Crystal	Space group	Theory	Effective paramagnetic moment μ<sub>eff</sub> of the isolated f-electron ion at room temperature [μB]
TmY7Ac8O24	P-1	the free ion's multiplets	7.6
TmBiO3	R-3	the free ion's multiplets	7.6
Eu2BN2Br	R-3m	the free ion's multiplets	7.9
Sm2Au9Al3	C2/c	the free ion's multiplets	1.6
garnet-type Li<sub>3</sub>Sm<sub>3</sub>Te<sub>2</sub>O<sub>12</sub>	-	the free ion's multiplets	1.6
Tm<sub>2</sub>BeB<sub>3</sub>C<sub>2</sub>	Pmc2<sub>1</sub>	the free ion's multiplets	7.6